Simulation summary

PBEsol gives tetragonal CuNbRhRu (P4mm) (cell parameters taken from NbRuRhAl) a ρ0λ within the basal plane of 10.04 10⁻¹⁶ Ω m² and a (ρλ)_c of 34.53 10⁻¹⁶ Ω m².
PBEsol gives L12 InPt3 (Pm-3m) (-0.5% isotropic strain within the (001) plane) a ρ0λ within the basal plane of 9.262 10⁻¹⁶ Ω m², a (ρλ)_c of 9.808 10⁻¹⁶ Ω m², an energy relative to the unstrained structure of 0.670 meV/atom and a ⟨σ∥⟩ (tension positive) of -1.381 GPa.
AM05 gives alpha-Ti (P63/mmc) (+1.6% biaxial strain in the (0001) plane, other dimensions held) a ρ0λ within the basal plane of 12.13 10⁻¹⁶ Ω m², a (ρλ)_c of 10.40 10⁻¹⁶ Ω m², an energy relative to the unstrained structure of 6.819 meV/atom and a ⟨σ∥⟩ (tension positive) of 4.074 GPa.
PBEsol gives gamma-molybdenum monocarbide a ρ0λ within the basal plane of 15.16 10⁻¹⁶ Ω m² and a (ρλ)_c of 18.39 10⁻¹⁶ Ω m².
r2SCAN predicts that tetragonal C2NbSi (P-4m2) has a ρ0λ within the basal plane of 8.891 10⁻¹⁶ Ω m² and a (ρλ)_c of 12.90 10⁻¹⁶ Ω m².
PBEsol predicts that B1 niobium carbide (+2% isotropic strain within the (001) plane) has a ρ0λ within the basal plane of 7.287 10⁻¹⁶ Ω m², a (ρλ)_c of 7.155 10⁻¹⁶ Ω m², an energy relative to the unstrained structure of 20.75 meV/atom and a ⟨σ∥⟩ (tension positive) of 14.22 GPa.
PBEsol gives YTiGa (P4/nmm) a ρ0λ within the basal plane of 15.15 10⁻¹⁶ Ω m², a (ρλ)_c of 20.74 10⁻¹⁶ Ω m², a Poisson's ratio (Hill) of 0.300, a polycrystalline longitudinal sound velocity of 4.862 km/s, a speed of sound (shear waves, polycrystal) of 2.599 km/s and an elastic-constant Debye temperature TD of 313.6 K.
PBEsol predicts that hexagonal AgSn3 (P-6m2) has a ρ0λ within the basal plane of 8.671 10⁻¹⁶ Ω m², a (ρλ)_c of 12.21 10⁻¹⁶ Ω m², a Poisson's ratio (Hill) of 0.429, a polycrystalline longitudinal sound velocity of 3.019 km/s, a speed of sound (shear waves, polycrystal) of 1.067 km/s and an elastic-constant Debye temperature TD of 125.4 K.
r2SCAN predicts that fluorite-type cobalt disilicide (ε_[001] = +0.75%, uniaxial) has a ρ0λ within the basal plane of 9.501 10⁻¹⁶ Ω m², a (ρλ)_c of 9.292 10⁻¹⁶ Ω m², an energy relative to the unstrained structure of 0.291 meV/atom and an axial stress under uniaxial loading (tensile positive) of 1.032 GPa.
r2SCAN gives NiAs-type CuSn (P63/mmc) (+1.2% isotropic strain within the (0001) plane) a ρ0λ within the basal plane of 8.681 10⁻¹⁶ Ω m², a (ρλ)_c of 10.39 10⁻¹⁶ Ω m², an energy relative to the unstrained structure of 3.066 meV/atom and a ⟨σ∥⟩ (tension positive) of 2.232 GPa.
RPBE predicts that Cu (copper) (+2.25% isotropic strain within the (001) plane) has a ρ0λ within the basal plane of 6.922 10⁻¹⁶ Ω m², a (ρλ)_c of 7.099 10⁻¹⁶ Ω m², an energy relative to the unstrained structure of 1.613 meV/atom and a ⟨σ∥⟩ (tension positive) of 0.912 GPa.
PBEsol predicts that δ′-niobium nitride (P63/mmc) (4 GPa) has a ρ0λ within the basal plane of 23.85 10⁻¹⁶ Ω m² and a (ρλ)_c of 15.93 10⁻¹⁶ Ω m².
PBEsol predicts that rocksalt zirconium nitride (Fm-3m) (+3.6% isotropic strain within the (001) plane) has a ρ0λ within the basal plane of 7.187 10⁻¹⁶ Ω m², a (ρλ)_c of 6.451 10⁻¹⁶ Ω m², an energy relative to the unstrained structure of 53.20 meV/atom and a ⟨σ∥⟩ (tension positive) of 18.42 GPa.
r2SCAN predicts that tetragonal YC2 (I4/mmm) has a ρ0λ within the basal plane of 12.50 10⁻¹⁶ Ω m² and a (ρλ)_c of 8.231 10⁻¹⁶ Ω m².
r2SCAN gives AlB2-type niobium diboride (P6/mmm) (ε_[0001] = +0.5%, uniaxial) a ρ0λ within the basal plane of 6.029 10⁻¹⁶ Ω m², a (ρλ)_c of 5.959 10⁻¹⁶ Ω m², an energy relative to the unstrained structure of 0.209 meV/atom and an axial stress under uniaxial loading (tensile positive) of 1.660 GPa.
r2SCAN predicts that hexagonal magnesium diboride (20 GPa) has a ρ0λ within the basal plane of 8.050 10⁻¹⁶ Ω m² and a (ρλ)_c of 9.421 10⁻¹⁶ Ω m².